Relaxed structures from a DFT study of an O vacancy near the interface of amorphous Al2O3 on ZnO(11-20)

They can include metastable forms and reference structures, such as a clean host or a free molecule. Learned potentials proposed many of the starting structures, and made any amorphous part.

A periodic cell (Al50O138Zn64, charge -1, net moment 1 μB), relaxed in HSE06:
252
Lattice="11.2082 0 0 0 10.4233 0 0 0 24.4161" pbc="T T T"
Zn 7.543 2.711 0.266
O 3.949 7.175 0.495
O 9.657 1.756 0.571
Zn 3.841 5.17 0.61
O 7.553 10.058 0.577
Zn 9.549 10.218 0.585
O 1.863 4.647 0.735
O 7.555 4.624 0.7
O 3.784 2.096 0.822
Zn 1.859 2.64 0.78
O 9.47 7.308 0.816
Zn 2 7.931 0.781
Zn 7.622 7.948 0.82
O 1.998 9.832 0.796
Zn 3.744 0.086 0.924
Zn 9.31 5.273 0.92
O 6.726 2.097 2.192
Zn 6.728 0.141 2.303
Zn 10.348 2.534 2.257
O 4.732 4.661 2.278
Zn 6.647 5.21 2.267
Zn 4.83 7.818 2.27
O 4.873 9.809 2.326
O 10.383 9.787 2.329
O 1.041 1.984 2.377
Zn 4.878 2.691 2.392
O 10.402 4.539 2.353
O 1.125 7.194 2.424
O 6.689 7.216 2.36
Zn 10.475 7.83 2.429
Zn 1.039 10.414 2.355
Zn 1.034 5.238 2.471
O 3.909 1.974 3.944
O 9.48 1.972 3.927
Zn 7.616 2.627 3.87
O 7.588 4.606 3.933
O 3.916 7.213 3.918
O 7.615 9.802 3.899
Zn 2.025 2.575 3.989
O 2.02 4.561 4.003
Zn 3.875 5.23 3.961
Zn 9.468 5.174 4
O 9.496 7.16 3.999
Zn 2.042 7.836 4.037
Zn 7.627 7.815 3.99
O 2.03 9.81 3.981
Zn 3.908 10.409 3.967
Zn 9.488 10.414 3.966
O 6.724 1.97 5.534
O 1.098 1.95 5.612
Zn 4.845 2.581 5.574
Zn 10.43 2.561 5.558
O 10.429 4.547 5.602
O 4.821 4.568 5.562
Zn 1.094 5.175 5.639
Zn 6.691 5.193 5.569
O 1.113 7.161 5.648
O 6.714 7.177 5.628
Zn 4.843 7.799 5.571
Zn 10.437 7.78 5.618
O 4.854 9.776 5.566
O 10.43 9.763 5.583
Zn 1.096 10.391 5.61
Zn 6.725 10.406 5.556
O 3.935 1.932 7.201
O 9.507 1.927 7.196
Zn 2.059 2.554 7.224
Zn 7.648 2.601 7.161
O 2.055 4.538 7.242
O 7.615 4.589 7.212
Zn 9.511 5.147 7.239
Zn 3.918 5.176 7.202
O 9.481 7.135 7.235
O 3.973 7.159 7.235
O 2.055 9.746 7.213
O 7.647 9.707 7.168
Zn 3.929 10.366 7.197
Zn 9.51 10.363 7.226
Zn 7.603 7.734 7.29
Zn 2.084 7.765 7.261
O 6.753 1.908 8.788
Zn 10.47 2.506 8.807
Zn 4.906 2.594 8.781
O 10.458 4.491 8.849
O 4.893 4.577 8.826
Zn 6.717 5.381 8.792
Zn 5.055 7.691 8.818
Zn 10.474 7.745 8.815
O 4.893 9.678 8.784
Zn 1.11 10.368 8.823
Zn 6.738 10.367 8.783
O 1.145 1.928 8.871
Zn 1.118 5.121 8.872
O 1.131 7.109 8.883
O 10.456 9.723 8.852
Zn 7.59 7.638 10.242
O 7.643 4.524 10.311
O 7.68 9.61 10.338
O 9.562 1.82 10.442
O 3.999 1.924 10.395
Zn 7.716 2.541 10.361
Zn 3.924 5.141 10.438
O 3.997 7.124 10.413
O 9.496 7.073 10.399
Zn 2.12 7.745 10.446
O 2.058 9.709 10.406
Zn 3.92 10.353 10.354
Zn 2.127 2.532 10.472
O 2.055 4.53 10.506
Zn 9.531 5.078 10.485
Zn 9.547 10.238 10.535
O 4.925 9.733 11.941
O 6.797 1.821 12.031
Zn 10.62 2.362 11.996
Zn 6.794 5.089 12.004
Zn 10.435 7.614 12.043
Zn 6.82 10.202 12.024
O 1.298 1.786 12.138
Zn 4.888 2.483 12.066
O 10.519 4.342 12.075
O 4.89 4.508 12.104
Zn 4.88 7.737 12.068
Zn 1.192 10.23 12.129
Zn 1.152 5.095 12.218
O 6.725 7.062 12.233
O 1.208 7.16 12.225
O 10.507 9.594 12.206
O 8.007 4.118 13.118
O 9.224 6.505 13.203
O 8.052 9.268 13.197
O 2.655 9.412 13.219
O 9.3 1.53 13.42
O 3.72 1.605 13.38
Al 7.753 2.437 13.418
O 2.455 4.17 13.411
O 3.737 6.777 13.401
Al 4.145 10.321 13.51
Al 9.655 4.815 13.634
Al 3.994 5.022 13.603
Al 7.852 7.558 13.557
Al 2.275 7.758 13.57
Al 2.163 2.392 13.725
Al 9.58 9.943 13.896
O 0.21 5.54 14.34
O 0.572 2.864 14.367
O 5.495 9.985 14.503
O 11.082 0.263 14.612
Al 10.386 1.949 14.842
O 6.783 1.999 14.814
O 9.931 8.344 14.825
O 4.909 4.213 14.86
O 9.514 3.707 15.069
Al 11.128 7.065 15.131
O 1.345 8.116 15.08
Al 1.285 4.343 15.286
O 7.519 7.322 15.317
Al 6.778 0.267 15.382
O 8.542 10.387 15.519
O 2.399 0.37 15.741
O 2.747 5.552 15.698
Al 0.972 9.852 15.703
O 2.501 2.995 15.808
Al 6.144 3.217 15.944
Al 3.775 4.151 16.263
O 6.854 4.854 16.251
O 4.979 7.699 16.333
Al 8.968 7.818 16.258
Al 6.316 6.53 16.418
O 10.126 1.832 16.604
O 10.289 6.666 16.627
Al 9.969 3.589 16.769
Al 3.145 1.516 16.86
O 4.647 2.684 16.933
O 0.351 4.388 16.855
Al 3.44 6.74 16.974
O 6.335 0.076 17.071
Al 9.445 0.198 17.078
O 11.075 9.738 17.204
O 7.263 2.748 17.348
O 4.528 5.366 17.479
Al 5.019 9.132 17.609
O 1.722 6.816 17.717
O 8.692 8.791 17.674
O 3.932 0.075 17.844
Al 7.411 4.568 17.908
Al 0.173 5.916 17.966
O 7.192 6.575 17.998
O 9.18 4.431 18.134
Al 7.022 1.264 18.224
O 3.855 7.908 18.389
O 2.152 1.615 18.453
O 8.674 0.741 18.615
O 2.77 4.165 18.898
Al 7.575 8.082 18.86
Al 11.091 9.04 18.853
Al 4.496 4.492 19.039
Al 1.319 3.063 19.125
O 10.682 7.318 19.119
Al 2.342 7.661 19.132
O 6.13 9.095 19.131
Al 2.829 0.143 19.185
O 6.252 4.168 19.229
O 1.622 9.255 19.29
O 10.864 2.396 19.369
O 0.371 4.757 19.383
Al 9.96 3.958 19.727
O 6.288 1.475 19.911
Al 9.682 1.272 20.079
O 10.383 9.96 20.187
O 8.639 2.785 20.293
Al 5.722 10.255 20.429
Al 6.969 3.136 20.51
O 2.178 6.654 20.479
O 8.146 7.734 20.481
Al 9.793 6.968 20.638
O 3.919 10.309 20.639
Al 2.335 4.821 20.682
O 4.196 4.745 20.783
O 1.756 3.066 20.894
O 9.471 5.239 20.888
O 6.88 4.381 21.793
O 11.032 7.642 21.754
O 6.639 9.653 21.816
Al 10.878 9.946 21.947
O 1.387 0.167 22.01
O 10.135 1.186 21.958
Al 5.293 5.083 22.101
O 5.463 6.842 22.134
Al 1.605 7.119 22.13
Al 7.101 7.789 22.1
Al 1.652 1.968 22.206
Al 3.147 10.119 22.323
O 1.833 5.302 22.366
Al 8.66 4.952 22.49
O 2.944 8.284 22.509
O 3.311 1.577 22.698
O 8.486 6.798 22.754
O 8.802 3.319 23.094
Al 10.123 2.274 23.362
Al 4.584 7.93 23.393
O 10.162 9.24 23.419
O 0.679 2.727 23.5
O 4.63 4.169 23.486
Al 10.223 7.384 23.537
O 6.131 1.576 23.609
O 10.313 5.346 23.579
O 4.522 9.814 23.555
Al 6.363 10.167 23.589
Al 4.562 2.394 23.657
Al 0.853 5.152 23.779
O 6.397 8.253 23.783
O 0.879 7.03 23.898

A periodic cell (Al100O277Zn128, charge +2), relaxed in HSE06:
505
Lattice="11.2082 10.4233 0 -11.2082 10.4233 0 0 0 24.4161" pbc="T T T"
Zn -3.688 13.132 0.221
Zn 7.519 13.139 0.227
O -7.268 7.173 0.496
O 3.938 7.167 0.489
O -1.527 1.746 0.568
Zn 3.824 5.162 0.583
O 7.553 10.041 0.575
O -3.653 10.052 0.571
Zn -1.659 10.217 0.57
Zn 9.548 10.214 0.569
O -1.53 12.175 0.573
Zn 3.835 15.592 0.592
O -3.654 4.603 0.722
O 1.858 4.63 0.731
Zn 1.984 7.923 0.743
O -3.648 15.025 0.706
O 1.864 15.059 0.736
Zn 1.851 2.626 0.763
O -1.738 7.289 0.815
Zn -3.579 7.929 0.786
Zn 7.632 7.917 0.764
O -9.212 9.817 0.821
O 2.006 9.818 0.822
O -7.436 12.513 0.817
O 3.78 12.515 0.83
Zn 1.86 13.054 0.771
O -1.736 17.71 0.821
Zn 1.99 18.344 0.753
Zn -1.897 5.255 0.902
Zn -7.467 10.503 0.897
Zn 3.748 10.505 0.902
Zn -1.891 15.67 0.901
Zn -0.871 2.536 2.243
Zn -6.379 7.826 2.232
Zn 4.814 7.819 2.219
O -4.501 12.514 2.192
O 6.715 12.509 2.209
Zn -0.858 12.958 2.243
Zn -4.581 15.621 2.234
O 4.718 4.657 2.27
Zn -4.574 5.222 2.254
O -4.525 7.222 2.34
O 6.669 7.204 2.312
O -6.344 9.816 2.323
O -0.828 9.791 2.334
O 4.87 9.807 2.328
O 10.37 9.783 2.34
Zn -10.185 10.417 2.345
Zn 1.031 10.418 2.347
Zn -4.487 10.559 2.276
Zn 6.724 10.561 2.277
O 4.725 15.087 2.276
O 1.032 1.984 2.374
O -0.811 4.535 2.361
Zn 1.027 5.238 2.441
O 1.118 7.192 2.413
Zn -0.736 7.833 2.402
O 1.044 12.41 2.383
Zn -6.344 13.108 2.367
Zn 4.876 13.12 2.376
O -0.802 14.962 2.36
Zn 1.04 15.662 2.447
O 1.117 17.618 2.429
Zn -0.733 18.251 2.406
Zn -3.59 13.056 3.828
Zn 7.613 13.079 3.848
O -1.739 1.978 3.93
O -3.63 4.624 3.93
Zn 3.86 5.237 3.929
O -7.287 7.23 3.9
O 3.91 7.219 3.894
Zn -3.591 7.827 3.949
Zn 7.618 7.819 3.874
O -3.597 9.816 3.891
O 7.603 9.8 3.908
Zn -7.313 10.419 3.939
Zn 3.902 10.43 3.936
O -7.316 12.408 3.936
O -1.727 12.409 3.931
O -3.619 15.036 3.912
Zn 3.877 15.675 3.941
Zn 2.011 2.585 3.967
O 2.012 4.569 3.994
Zn -1.753 5.194 3.978
O -1.723 7.176 3.982
Zn 2.038 7.853 3.991
O -9.194 9.825 3.99
O 2.031 9.823 3.99
Zn -1.728 10.425 3.951
Zn 9.475 10.426 3.953
O 3.914 12.413 3.952
Zn 2.033 13.013 3.971
O 2.026 14.995 3.995
Zn -1.741 15.602 3.979
O -1.727 17.597 4.009
Zn 2.061 18.278 4.002
Zn -0.792 2.597 5.539
Zn -6.368 7.815 5.548
Zn 4.821 7.831 5.517
Zn -4.504 10.407 5.527
Zn 6.691 10.473 5.513
O -4.503 12.401 5.498
O 6.715 12.428 5.528
Zn -6.376 13.015 5.543
Zn -0.756 13.003 5.534
Zn -4.529 15.606 5.521
O 1.078 1.972 5.601
O -0.792 4.573 5.59
O 4.812 4.585 5.552
Zn -4.514 5.232 5.557
Zn 1.073 5.185 5.607
O -4.497 7.214 5.6
O 1.091 7.17 5.596
O 6.687 7.176 5.561
Zn -0.787 7.802 5.581
O -6.375 9.795 5.555
O -0.776 9.786 5.578
O 4.845 9.796 5.56
O 10.408 9.771 5.593
Zn -10.129 10.418 5.598
Zn 1.091 10.418 5.597
O 1.115 12.397 5.611
Zn 4.844 13.062 5.557
O -0.769 14.99 5.587
O 4.816 15.037 5.562
Zn 1.108 15.608 5.617
O 1.135 17.593 5.624
Zn -0.7 18.218 5.562
Zn 7.878 7.938 6.803
Zn 3.898 10.45 7.142
Zn -3.508 12.924 7.078
O -3.549 14.967 7.122
O -1.682 1.967 7.201
Zn 2.017 2.576 7.216
O -3.571 4.571 7.162
O 2.021 4.561 7.228
Zn -1.699 5.184 7.23
Zn 3.879 5.163 7.169
O -7.286 7.192 7.195
O -1.688 7.17 7.221
O 3.901 7.157 7.155
Zn -3.556 7.82 7.215
Zn 1.976 7.789 7.201
O -9.19 9.774 7.213
O -3.559 9.81 7.165
O 2.052 9.763 7.211
O 7.648 9.786 7.153
Zn -7.317 10.388 7.163
Zn -1.67 10.373 7.233
Zn 9.546 10.434 7.239
O -7.312 12.381 7.162
O -1.649 12.365 7.194
O 3.933 12.406 7.186
Zn 2.053 13.016 7.229
Zn 7.654 13.021 7.155
O 2.04 14.993 7.238
Zn -1.664 15.567 7.228
Zn 3.906 15.633 7.202
O -1.673 17.566 7.223
Zn 2.049 18.216 7.254
Zn -0.736 2.558 8.825
O -0.758 4.534 8.846
O 4.818 4.543 8.808
Zn -4.488 5.201 8.774
Zn -6.336 7.812 8.808
Zn -0.736 7.758 8.83
Zn 4.423 7.919 8.801
O -6.344 9.8 8.775
O 4.857 9.761 8.765
Zn -10.102 10.394 8.843
Zn -4.469 10.405 8.805
Zn 1.118 10.385 8.841
Zn 6.741 10.366 8.812
O 6.759 12.335 8.793
O -4.453 12.452 8.786
Zn -6.394 12.919 8.782
Zn -0.713 12.951 8.825
Zn 4.903 13.019 8.789
Zn -4.497 15.044 8.75
O 4.852 14.992 8.816
Zn -0.739 18.205 8.845
O 1.143 1.953 8.877
Zn 1.11 5.141 8.878
O 1.155 7.136 8.88
O -4.469 7.179 8.862
O -0.739 9.738 8.859
O 10.439 9.75 8.862
O 1.168 12.366 8.876
O -0.758 14.941 8.853
Zn 1.12 15.572 8.878
O 1.117 17.56 8.884
O -3.547 4.505 10.335
O -7.243 7.141 10.428
O -1.648 7.092 10.434
O 3.977 7.107 10.442
O -9.169 9.719 10.415
O -3.514 9.732 10.374
O 2.072 9.703 10.408
O 7.671 9.699 10.394
Zn -7.315 10.372 10.393
Zn 3.898 10.429 10.397
O -7.231 12.367 10.429
O 4.006 12.387 10.412
Zn -3.447 12.889 10.443
Zn 7.72 12.954 10.393
O -3.541 14.93 10.364
Zn 3.927 15.582 10.447
O -1.653 17.507 10.449
O -1.622 1.857 10.453
Zn 2.098 2.542 10.517
O 2.041 4.542 10.502
Zn -1.674 5.095 10.512
Zn 3.909 5.11 10.469
Zn 2.042 7.741 10.524
Zn -3.511 7.755 10.48
O -1.595 12.263 10.456
Zn 2.125 12.978 10.505
O 2.055 14.967 10.493
Zn -1.654 15.5 10.52
Zn 2.099 18.179 10.473
Zn -1.621 10.258 10.569
Zn 9.587 10.309 10.565
Zn 7.937 7.927 11.024
O -6.285 9.733 11.932
O 4.913 9.718 11.911
Zn -0.572 2.377 12.043
Zn -4.401 5.099 12.019
Zn -0.55 12.783 12.049
O -0.684 4.35 12.089
Zn -0.756 7.616 12.109
Zn -6.332 7.74 12.082
Zn 4.873 7.745 12.113
Zn -4.399 10.219 12.105
O -4.407 12.258 12.07
O 6.798 12.275 12.066
Zn -6.319 12.907 12.108
Zn 4.889 12.949 12.103
O -0.664 14.766 12.084
O -6.31 14.937 12.105
O 4.9 14.96 12.104
Zn -4.41 15.488 12.064
Zn -0.677 18.005 12.136
O 1.306 1.781 12.167
O -4.47 7.082 12.239
O -0.666 9.595 12.215
Zn -10.003 10.238 12.173
Zn 1.214 10.24 12.17
Zn 6.766 10.28 12.178
O 1.332 12.206 12.158
Zn 1.18 15.495 12.23
O 1.246 17.562 12.247
O -0.682 19.996 12.207
Zn 1.152 5.076 12.253
O 6.725 7.044 12.334
O 1.219 7.147 12.258
O -3.19 4.138 13.131
O 8.109 9.165 13.096
O -3.17 14.53 13.13
O -1.985 6.501 13.211
O -3.111 9.248 13.179
O -8.537 9.397 13.225
O 2.682 9.389 13.221
O -1.989 16.896 13.181
O 2.467 4.154 13.4
O 3.747 6.768 13.409
O -1.892 11.947 13.428
O 9.296 11.939 13.415
O -7.473 12.016 13.396
O 3.743 12.022 13.386
O 2.476 14.59 13.401
O 3.759 17.208 13.423
Al -7.051 10.311 13.521
Al 4.155 10.319 13.51
Al -3.433 12.859 13.464
Al 7.772 12.889 13.455
Al 3.994 5.013 13.622
Al -3.347 7.557 13.592
Al 2.288 7.746 13.607
Al 4.004 15.455 13.62
Al 2.294 18.173 13.606
Al -1.546 4.819 13.66
Al 7.892 7.514 13.699
Al -1.522 15.221 13.659
Al 2.188 2.379 13.804
Al 2.196 12.816 13.798
Al -1.61 9.934 13.922
Al 9.581 9.908 13.908
O 0.563 2.855 14.374
O 0.211 5.54 14.361
O -5.65 9.979 14.449
O 5.621 10.006 14.363
O 0.567 13.299 14.355
O 0.199 15.971 14.362
O -0.132 0.231 14.61
O -0.1 10.68 14.616
Al -0.826 1.927 14.848
O -1.268 8.329 14.845
O -4.421 12.42 14.836
O 6.79 12.444 14.834
O -1.343 18.701 14.843
Al -0.808 12.362 14.86
O -6.287 14.639 14.868
O 4.917 14.638 14.867
O -1.697 3.687 15.078
O 1.363 8.114 15.104
O -1.688 14.115 15.092
O 1.329 18.548 15.088
Al -0.062 7.064 15.171
Al -0.078 17.485 15.186
Al 1.27 4.333 15.31
O -3.692 7.325 15.334
Al 1.278 14.769 15.303
O 7.488 7.28 15.393
Al -4.414 10.688 15.396
Al 6.786 10.723 15.398
O -2.65 10.389 15.517
O 8.534 10.368 15.482
O 2.74 5.543 15.706
Al -10.228 9.861 15.72
Al 0.994 9.857 15.723
O -8.803 10.813 15.702
O 2.436 10.793 15.703
O 2.74 15.969 15.701
O 2.519 2.983 15.765
O 2.515 13.402 15.759
Al -5.056 13.632 15.974
Al 6.149 13.655 15.967
Al 3.777 4.152 16.268
O -4.342 4.861 16.26
O -6.237 7.704 16.332
O 4.958 7.72 16.329
Al -2.239 7.792 16.283
Al 3.773 14.571 16.266
O -4.345 15.261 16.278
Al -2.266 18.163 16.334
Al -4.903 6.529 16.433
Al 6.247 6.486 16.49
O -1.097 1.799 16.601
O -0.917 6.643 16.645
O -1.061 12.237 16.617
O -0.914 17.056 16.666
Al -1.247 3.558 16.788
Al -1.224 13.99 16.796
O 0.352 4.353 16.878
Al -8.05 11.928 16.858
Al 3.161 11.926 16.863
O -6.566 13.115 16.947
O 4.641 13.106 16.937
O 0.37 14.788 16.879
Al 3.424 6.75 16.98
Al 3.445 17.16 16.987
O -4.876 10.491 17.072
O 6.319 10.508 17.064
Al -1.754 10.605 17.091
Al 9.429 10.586 17.077
O -0.113 9.732 17.21
O -0.132 20.145 17.201
O -3.936 13.151 17.365
O 7.267 13.175 17.359
O 4.568 5.396 17.458
O 4.541 15.789 17.471
Al -6.187 9.121 17.622
Al 5.011 9.12 17.631
O 1.716 6.817 17.72
O -2.498 8.795 17.681
O 8.691 8.798 17.686
O 1.728 17.24 17.721
O -7.286 10.483 17.827
O 3.923 10.485 17.843
Al -3.785 4.581 17.921
Al -3.775 14.965 17.927
Al 0.173 5.905 17.987
O -4.002 6.587 17.998
Al 0.192 16.326 17.999
O -4.001 17.005 18.017
O -2.017 4.431 18.143
O -2.011 14.844 18.149
Al -4.18 11.667 18.239
Al 7.017 11.69 18.232
O -7.34 7.896 18.404
O 3.859 7.894 18.406
O -9.058 12.031 18.426
O 2.146 12.03 18.429
O -2.528 11.153 18.623
O 8.666 11.156 18.611
O 2.779 4.167 18.84
Al -3.624 8.091 18.87
Al 7.573 8.092 18.882
Al -0.114 9.035 18.863
O 2.773 14.58 18.871
Al -0.109 19.461 18.86
Al 4.504 4.492 19.024
Al 4.499 14.912 19.036
Al 1.322 3.059 19.095
O -0.524 7.312 19.123
Al 2.34 7.662 19.141
O -5.072 9.101 19.135
O 6.129 9.106 19.135
Al 1.324 13.476 19.115
O -0.52 17.738 19.125
Al 2.35 18.086 19.141
Al -8.379 10.568 19.18
Al 2.823 10.568 19.189
O -4.953 14.587 19.23
O 6.256 14.6 19.231
O -9.581 9.255 19.29
O 1.623 9.254 19.299
O -0.345 2.394 19.352
O 0.39 4.754 19.405
O -0.342 12.815 19.371
O 0.386 15.175 19.413
Al -1.241 3.952 19.736
Al -1.241 14.372 19.746
O -4.92 11.891 19.918
O 6.283 11.903 19.914
Al -1.523 11.689 20.085
Al 9.682 11.691 20.071
O -0.824 9.954 20.197
O 10.382 9.957 20.189
O -2.566 2.78 20.297
O -2.567 13.201 20.304
Al -5.488 10.253 20.437
Al 5.717 10.263 20.437
O 2.172 6.649 20.479
O -3.061 7.73 20.49
O 8.149 7.735 20.497
Al -4.241 13.549 20.512
Al 6.97 13.56 20.507
O 2.175 17.073 20.48
Al -1.416 6.962 20.638
O -7.293 10.308 20.635
O 3.913 10.313 20.642
Al -1.414 17.386 20.637
Al 2.318 4.817 20.654
Al 2.324 15.238 20.667
O 4.182 4.739 20.762
O 4.186 15.159 20.776
O 1.776 3.049 20.858
O -1.74 5.234 20.889
O 1.771 13.471 20.878
O -1.746 15.66 20.892
O -4.335 4.376 21.797
O -0.183 7.626 21.761
O -4.572 9.647 21.82
O 6.634 9.652 21.819
O -4.34 14.795 21.796
O -0.182 18.045 21.763
Al -0.333 20.37 21.95
O -1.069 1.188 21.958
Al -0.33 9.942 21.954
O -9.828 10.593 22.015
O 1.382 10.591 22.022
O -1.066 11.608 21.967
Al 5.277 5.077 22.082
O -5.755 6.837 22.133
O 5.452 6.836 22.127
Al 1.597 7.098 22.13
Al -4.114 7.78 22.098
Al 7.092 7.78 22.097
Al 5.283 15.502 22.091
Al 1.6 17.524 22.131
Al 1.647 1.973 22.185
Al 1.647 12.392 22.201
Al -8.072 10.115 22.313
Al 3.136 10.115 22.319
O 1.831 5.28 22.351
O 1.835 15.708 22.358
Al -2.563 4.943 22.481
O -8.279 8.279 22.517
O 2.928 8.277 22.517
Al -2.569 15.367 22.483
O -7.909 11.997 22.699
O 3.3 11.996 22.714
O -2.739 6.785 22.77
O -2.744 17.208 22.779
O -2.424 3.311 23.101
O -2.42 13.734 23.098
Al -1.088 2.279 23.355
Al -6.635 7.925 23.384
Al 4.57 7.922 23.378
O -1.037 9.226 23.429
Al -1.085 12.703 23.36
O -1.041 19.649 23.425
O 0.676 2.765 23.479
Al -0.984 7.364 23.531
O 0.678 13.184 23.494
O -6.584 14.588 23.479
O 4.631 14.589 23.488
Al -0.981 17.787 23.532
O -0.905 5.324 23.574
O -6.696 9.812 23.55
O 4.512 9.809 23.554
Al -4.851 10.158 23.584
Al 6.356 10.158 23.584
O -5.089 11.993 23.618
O 6.121 11.991 23.629
Al -6.657 12.814 23.646
O -0.901 15.75 23.576
Al 4.554 12.815 23.656
Al 0.843 5.095 23.752
O -4.826 8.249 23.785
O 6.378 8.249 23.779
Al 0.847 15.526 23.759
O 0.873 6.992 23.896
O 0.874 17.421 23.902
